Crystal, Symmetry, System, Theory, Result
Ca6Al3GaAs8, P1, -, DFT (r2SCAN), static dielectric constant 18.4
Li6S2Se, I4/mmm, -0.75% biaxial strain in the (001) plane, DFT (PBEsol), static dielectric constant 7.5
Fe2CoGe, P4/mmm, +1% biaxial strain in the (100) plane, DFT (PBEsol), volume 11.3 Å³ per atom
Mg3Zr2TiPd6, Immm, -, DFT (r2SCAN), calculated band gap 0.00 eV